LAK on r2SCAN geometries predicts that InAlP2 (P-4m2) with Zn on 12.5% of the Al sites (1.4×10²¹ cm⁻³) (ordered alloy, periodic array of neutral dopants, at the undoped r2SCAN lattice, no spin-orbit coupling) (remark: the same calculation in HSE06 missed its lab check) has a calculated doped-minus-undoped band gap difference using the host-like band edges of -0.014 eV.
r2SCAN+rVV10 gives one Re atom on free-standing monolayer 1H-WSe2 with two neighbouring Se vacancies in the upper face (where it lands from above) a Bader effective charge of Re, positive for electron loss of -0.03 e, a Hirshfeld moment on Re of 2.17 μB, a net spin magnetization of 3 μB, a shortest Re–W interatomic distance of 2.50 Å and a shortest Re–Se interatomic distance of 2.89 Å.
r²SCAN predicts that an O atom (neighbours Zn at 1.90 Å (which has 4 O), Zn at 1.94 Å (4 O), Zn at 1.98 Å (4 O), Zn at 2.25 Å (5 O); 2.56 Å from the defect) at interstitial H (charge -1; as H on metal; nearest metals In at 1.8 Å, Zn at 2.5 Å, Zn at 2.6 Å, Zn at 2.7 Å and Zn at 3.2 Å) in amorphous In-Zn-O with In:Zn = 1:3 (remark: not checked against measurements; a learned potential made the glass; usually not the lowest form at this charge; without the cell's charged background, about 0.2 eV higher per unit of positive charge; with the core hole its sign may differ) has an O 1s XPS binding energy shift (initial-state approximation) referenced to the mean of all O sites in the defect-free film of -0.70 eV and an O 1s binding energy shift without final-state effects, relative to the same atom in the absence of the defect of -0.93 eV.
r2SCAN+rVV10//rev-vdW-DF2 predicts that Cl* on Ni/Si-terminated NiSi(111) with 1.7 CH$_2$CHCH$_2$* per nm² (supercell area of 1.16 nm²) (remark: the same calculation in rev-vdW-DF2 missed its lab check on clean surfaces) has an energy of adsorption (negative = exothermic) of -4.05 eV and a coverage-induced change in adsorption energy from the clean surface (positive if weaker) of -0.07 eV.
PBEsol ΔSCF on r2SCAN geometries gives magnesium substituting for aluminum paired with a hydrogen interstitial in rhombohedral LaAlO$_3$ (space group R$\bar{3}$c, No. 167) (charge -2, atom: Al with 6 O at 1.83 to 1.93 Å, 2.8 Å from the defect) (remark: such values missed their lab check, which had only other elements) a binding-energy shift of the Al 2p photoemission peak from its position in the defect-free material of -0.35 eV.
r2SCAN+rVV10 gives a Cl atom (bonded to W) of intact adsorbed WCl5 on bare Al(111) surface (surface coverage 0.91 nm⁻²) (remark: may be in another magnetic state) a chlorine–tungsten bond length of 2.36 Å and a z − z(top heavy atom of the adsorbate-free surface) of 4.6 Å.
RPBE//r2SCAN+rVV10 predicts that the reaction Zr* + 4 F* + 4 SiBr4(g) → ZrBr4(g) + 4 SiFBr3(g) at the added Zr atom (originally bonded to 6 F) on β-ZrF4(100) with one added ZrF4 unit (1.54 nm² cell) (remark: r2SCAN+rVV10 missed its lab check on which materials etch) has an overall reaction energy, normalized per atom removed of -1.10 eV.
rev-vdW-DF2//r2SCAN+rVV10 gives the etch reaction ZrF4(s) + Hacnac(g) → ZrF3(acnac)(g) + HF(g) (acnac = 4-iminopent-2-en-2-olate) of crystalline ZrF$_4$ (space group C2/c) (remark: only r2SCAN+rVV10 has a lab check's verdict) an overall reaction energy, normalized per atom removed of 1.83 eV.
r2SCAN+rVV10 gives a Si atom (bonded to 4 F, and to N of the surface) of intact adsorbed SiF4 on bare GaN(10-10) (coverage 1.01 per nm²) (remark: partly dissociated, with a bond stretched by over 18%) a shortest Si-F bond distance of 1.57 Å, a longest Si–F bond length of 1.92 Å, an interatomic distance of the Si-N bond (adsorbate to substrate) of 1.73 Å and a z − z(top heavy atom of the adsorbate-free surface) of 1.7 Å.
r²SCAN gives indium diffusing by the vacancy mechanism in Ni$_2$Si (space group Pnma, No. 62) (Ni-substitutional, in a pair with V_Ni, axes chosen so that c > a > b, rich limits at Δμ$_i$ = 0 or zero vacancy formation energy, whichever is reached first, without other compounds) (remark: this method missed its lab check; diffusion in real samples may be far faster) an E$_a$ for diffusion, equilibrium c$_v$, Ni-rich of 2.19 eV and an E$_a$ for diffusion, equilibrium c$_v$, Si-rich of 1.40 eV.
PBEsol at r2SCAN's lattice predicts that Be on Ga's site in zinc-blende GaP (space group F-43m) (charge -1, Td symmetry, local vibrational mode: the highest of 3, 3-fold degenerate) has a harmonic frequency calculated in the 64-atom host supercell with one k-point of 516 cm-1.
r²SCAN gives NbAl3 (space group I4/mmm) (D022 structure, in shear on (001) along [010], other stresses relaxed) (remark: past the first instability in r2SCAN) a deformation energy (24.5% strain in shear) of 282.4 meV/atom, a deformation energy (28% strain in shear) of 349.6 meV/atom, a deformation energy (31.5% strain in shear) of 418.2 meV/atom, a deformation energy (35% strain in shear) of 485.2 meV/atom and a deformation energy (38.5% strain in shear) of 549.6 meV/atom.
TASK predicts that an O vacancy with added N near the interface of amorphous La2O3 on amorphous SiO2 (0.5 Å into the amorphous La2O3 from interface 1) (remark: one site in one model; shallow levels aren't counted; includes a wider rearrangement of the stack) has an energetically favored charge state with the Fermi level at the top of the valence band of amorphous La$_2$O$_3$ of 2 e and an equilibrium defect charge in the n-type limit, E$_F$ = E$_C$ of amorphous La$_2$O$_3$ of -1 e.
HSE06-D3(BJ)//r2SCAN+rVV10 gives a neutral Bi atom on Si's site in clean Si(001)-2×1, strained by +3.0% in its plane (2.51 nm² cell) (remark: r2SCAN+rVV10 missed its lab check; a bare dimer is flat rather than buckled in some state; its electronic state is in doubt; on this stretched face a flat dimer may be lower; the reference has a trapped carrier, so it depends on that one's depth) an energy of the atom in the second layer relative to the ninth layer of -0.54 eV, a ΔE$_{seg}$ (L9 → L3, trough site between dimer rows), <0 favourable of -0.45 eV, a segregation energy to the 4th atomic layer from the 9th, between the dimer rows (negative = energetically favored) of -0.41 eV and a segregation energy to the 6th atomic layer from the 9th (negative = energetically favored) of -0.15 eV.
HSE gives Co on Hf's site in 1T-HfS2 (space group P-3m1) a shortest Co–S bond length, q = 0 of 2.36 Å, a Δr(Co) from the lattice site, q = 0 of 0.00 Å, a shortest Co–S bond length, q = -1 of 2.36 Å, a Δr(Co) from the lattice site, q = -1 of 0.00 Å, a shortest Co–S bond length, q = -2 of 2.53 Å and a Δr(Co) from the lattice site, q = -2 of 0.00 Å.
RPBE//rev-vdW-DF2 gives the reaction of adsorbed AlH$_3$ with adsorbed CuCl to form adsorbed AlH$_3$Cl and an adsorbed copper atom on Al/Cu-terminated η2-CuAl(001), with cell axes ordered b < c < a (remark: this method puts whole depositions too far uphill) a ΔE of reaction with adsorbates at infinite separation of -0.03 eV.
LAK on r2SCAN geometries predicts that an O atom (bonded to 1 Ga and 3 Zn; 3.75 Å from the defect) at interstitial H (charge -1; as a hydroxyl; nearest metals Zn at 2.4 Å, Zn at 2.4 Å, Zn at 2.7 Å, Zn at 2.9 Å and Ga at 3.3 Å) in amorphous Ga-Zn oxide (Ga:Zn = 1:2) (remark: such values missed their lab check; a learned potential made the glass; metals trap two of the electrons, and in HSE06 such forms are almost never as stable as charge +1; includes a lasting rearrangement of the glass; the sign means little, as η is near 1) has a C_Q (e²qQ/h) of ¹⁷O of -2.48 MHz.
DFT-LDA gives perovskite CaTiO3 with 1 Bi for Ca and 1 Na for Ca in 8 formula units (lowest arrangement found, stress-free, space group Pm, pseudocubic axes a ≤ b ≤ c) (remark: not checked against measurements) a lattice constant a of 3.768 Å, a b lattice parameter of 3.776 Å, a unit cell parameter c of 3.787 Å and a V$_{cell}$/Z of 53.87 Å3.
DD-r2SCAN predicts that aluminum substituting for zirconium paired with titanium substituting for hafnium in ordered Hf$_{0.5}$Zr$_{0.5}$O$_2$ (space group Pc, No. 7) (chemically ordered alloy, most stable configuration at every charge state) (remark: not checked against measurements) has a relaxation volume ΔV$_{rel}$ of the -1 charge state, Fermi energy at the valence band edge of -5.0 Å3, a relaxation volume ΔV$_{rel}$ of the -1 charge state, Fermi energy at the conduction band edge of -7.2 Å3, a dΔE_f/dε for (001) in-plane biaxial strain (positive in tension), q = -1, ε$_F$ = 0 at the VBM of 106 meV/% and a dE_f/dε (uniaxial stress ∥ [100], tensile ε > 0, q = -1, E$_F$ = E$_{VBM}$) of -22 meV/%.
r2SCAN+rVV10 predicts that a C atom (in C4H11NSi; bonded to 2 H, N and C; one of 2 alike) of reacted SiH3(NEt2) (split into C4H11NSi (on Ir and O), OH (with O from the slab, with no bond to the surface) and H (on Ir)) on (111) surface of iridium with 25% of its fcc hollows occupied by oxygen in a 2×2 superstructure (surface coverage 0.98 nm⁻²) (remark: other products may be lower) has a carbon–hydrogen bond length of 1.09 Å, a carbon–nitrogen bond length of 1.50 Å, a C-C bond distance of 1.52 Å and a z − z(top heavy atom of the adsorbate-free surface) of 1.8 Å.
r²SCAN gives an In atom (bonded to 5 O; 3.15 Å from the defect) at interstitial H (charge -1; as a hydroxyl; nearest metals Ga at 2.4 Å, In at 2.6 Å, Ga at 2.6 Å, Ga at 2.9 Å and In at 3.2 Å) in amorphous In-Ga-O with In:Ga = 1:5 (remark: such values missed their lab check, which had only other elements; a learned potential made the glass; metals trap two of the electrons, and in HSE06 such forms are almost never as stable as charge +1; includes a lasting rearrangement of the glass) a ¹¹⁵In quadrupole coupling C_Q (eQV_zz/h) of 313 MHz and an EFG asymmetry parameter η of 0.37.
RPBE on rescaled PBEsol geometries gives an unsupported 2.2-nm-thick nanosheet with (111) faces, made of Ni (space group Fm$\bar{3}$m, No. 225) (11-layer slab) a largest local magnetic moment on any atom of 0.71 μB, a lowest signed atom-resolved magnetic moment (positive along the largest moment) of 0.66 μB and a Σμ_i over all atoms in the 11-atom cell of 7.47 μB.
r²SCAN gives an extra Ca atom in amorphous Si2N2O (charge 0, mean over cells) (remark: a learned potential made the glass) a Bader charge of Ca at the migration saddle point of 1.49 e, a saddle-point net spin moment for migration of 0.0 μB, a nearest-neighbor distance of Ca at the transition state of migration of 2.16 Å and a glass strain energy at the top of the migration barrier of 5.74 eV.
r2SCAN on HSE06 geometries predicts that silicon substituting for hafnium paired with silicon substituting for hafnium in HfO$_2$ (space group Pca2$_1$, No. 29) (charge -1, spin 1/2, about C1 symmetry, nucleus: Si with 3 O at 1.65 to 1.69 Å, part of the defect and with the most spin) (remark: this charge is never the stable one; the electron may be partly the host's own) has an atomic spin population (Voronoi partitioning) of 0.614 electrons.